Simulation summary

## 2H-MoS2, hydrogen in an interstitial position paired with titanium substituting for molybdenum (H_i–Ti_Mo), 2H, expt. lattice, -1 charge state
r²SCAN results
remark: such values missed their lab check, which had only other elements
initial-state S 2p binding-energy shift from the perfect crystal (one atom 3.9 Å from the defect's centre, the higher in value of 2 sorts there): -0.31 eV
initial-state S 2p binding-energy shift from the perfect crystal (mean over 2 atoms 4.0 Å from the defect's centre): -0.05 eV
initial-state Mo 3d binding-energy shift from the perfect crystal (mean over 2 atoms 4.3 Å from the defect's centre): -0.61 eV